First-principles data

K2CdHBr5 [No. 36]; r2SCAN+rVV10; formation enthalpy -1.28 eV per atom
NdPt2 [Fd-3m]; r2SCAN meta-GGA; shortest Pt–Pt bond length 2.74 Å; shortest Nd–Pt distance 3.22 Å
NiGa2S4 [No. 164]; r2SCAN+rVV10; magnitude of the Ga quadrupole coupling constant 29.1 MHz; max. NQR freq. (Ga) 14.5 MHz
Ta2S8At [No. 97]; r2SCAN+rVV10; V/N 23.8 Å³/atom
Ta3WMo8 [No. 1]; r2SCAN meta-GGA; Ta 5d orbital occupancy per atom 3.9; Ta 5d-band center vs. EF (occupied states) -2.46 eV; W 5d orbital occupancy per atom 4.9; W 5d-band center vs. EF (occupied states) -2.65 eV; Mo 4d orbital occupancy per atom 5.2; Mo 4d-band center vs. EF (occupied states) -2.62 eV
BaZnTiF7 [No. 14]; r2SCAN+U; avg. Bader charge (Ba) 1.77 e; avg. Bader charge (Zn) 1.51 e; avg. Bader charge (Ti) 2.20 e; avg. Bader charge (F) -0.78 e
La2Rh2PtSi3 [No. 38]; r2SCAN meta-GGA; interband ε2 at 3 eV 12; interband ε2 at 5 eV 8.1
KCu3O2(AsO4)2 [C2/m]; r2SCAN meta-GGA; B0 51 GPa
Ta3GeC [No. 63]; r2SCAN meta-GGA; calculated SOC-corrected band gap 0.00 eV
LaAu5 [No. 216]; r2SCAN meta-GGA; interband ε2 at 0.5 eV 98; interband ε2 at 0.75 eV 53; interband ε2 at 1 eV 16; interband ε2 at 1.25 eV 24; interband ε2 at 1.5 eV 30; interband ε2 at 2 eV 9.4
NaZn(BH4)3 [No. 14]; r2SCAN meta-GGA; formation energy relative to the convex hull 15 meV atom⁻¹; energy of cohesion 3.07 eV per atom; density 1.36 g/cc
C10H8Cl2Cu2N2 [No. 14]; r2SCAN+rVV10; modulus of elasticity in shear 5.9 GPa; Young's modulus 16.1 GPa; Poisson's ratio 0.36; density 2.27 g/cc; inverse volume compressibility 18.8 GPa; universal elastic anisotropy index 3.3